| Formula | Method | Result |
|---|---|---|
| Cm InGa3N4(010) [wurtzite (11-20)] on I-42d ZnSiAs2(100) | r2SCAN+rVV10 with HSE06 band edges | valence-band offset (film minus the substrate) -1.61 eV; conduction-band offset (film minus the substrate) -1.12 eV |
| vertical MoS₂/WSi₂N₄ heterostructure of monolayers | r2SCAN+rVV10 | areal binding energy 19.4 meV/Å²; interfacial distance 3.25 Å; interfacial dipole shift 0.161 eV |